| Formula | Symmetry | System | Method | Result |
|---|---|---|---|---|
| PdPbF$_6$ | #148 | (0001) biaxial strain, ε = -1% | evGW0@r2SCAN | calculated min. direct gap 5.410 eV |
| YFe$_2$Ga$_2$C | #123 | (001) biaxial strain, ε = +3% | r2SCAN | electronic density of states near the Fermi level (within about 0.2 eV) 0.631 states/eV per atom; energy difference ΔE with respect to the unstrained lattice 29.01 meV per atom; direction-averaged in-plane stress σ$_{ip}$ (positive for tension) 10.77 GPa |